Computed values

At the r²SCAN + spin-orbit coupling level, electrons in Dy2O2(CN2) [P-3m1] shows a Seebeck coefficient at 900 K (doping 1e+18 per cm³) of -639 μV/K, a Seebeck coefficient at 900 K (doping 1e+19 per cm³) of -442 μV/K, a Seebeck coefficient at 900 K (doping 1e+20 per cm³) of -256 μV/K and a Seebeck coefficient at 900 K (doping 1e+21 per cm³) of -125 μV/K.

According to r²SCAN+rVV10, Rb2SnSbH [P2_1/m] has a highest phonon frequency of 1480 cm-1, a highest longitudinal phonon frequency at gamma of 1479 cm-1, a mean phonon frequency of 235 cm-1, a Debye temperature of the mean phonon frequency of 451 K, a widest phonon gap of 753 cm-1 and a zero point energy of 43.7 meV/atom.